DFT results

Formula, Case, Theory, Remark, "Binding energy of the C 1s photoemission line (zero at the Fermi level, calibrated using one measured line) [eV]"
bare Cu(100) slab, "C atom (in C6H5CoO; bonded to H, 2 C and Co; one of 5 alike) of the adsorbed product of the step CoCp(CO)2 → Co(C5H5)(CO)* + CO*, adsorbate coverage of 0.99 per nm²", r²SCAN ΔSCF on r²SCAN+rVV10 geometries, "its lab check passed, but had no case like this; the product may have lower forms", 284.64